CdCu2GeTe4 (I-42m, tetragonal), -0.8% [001] uniaxial strain
functional: DFT-PBEsol
volume: 27.9 Å³ per atom